Calculated properties

harmonic transition-state theory on RPBE//rev-vdW-DF2 gives the reaction Mo((CH3)3CN)2Cl2* → Mo(CH3C(CH2)(CH3)N)((CH3)3CN)Cl2* + H* on Mo(110) precovered with 3.4 C2H5 per nm² (1.75 nm² cell) (remark: may be too fast, as any rise to the separated fragments isn't counted) a log10 of the reactive sticking coefficient at 300 °C, neglecting site blocking by the layer of -19.3.
harmonic transition-state theory on rev-vdW-DF2 gives dissociation of adsorbed NbBr5 into NbBr4* and Br* on Si-terminated NbSi2(10-12) bearing 6.5 CH3 per nm² (1.53 nm² cell) (remark: this method missed its lab check on clean surfaces' barriers; the barrier may be far too high, as the path may not begin at the reactant's lowest pose; the surface itself rearranges; the layer rearranges into a higher form than its reference, and a lower one may exist; may include a further rebuilding of the surface; any barrier to entering the layer is left out; only an estimate, as no saddle converged; may be too fast, as any rise to the separated fragments isn't counted) a log10 of the reactive sticking coefficient at 300 °C, neglecting site blocking by the layer of -6.1.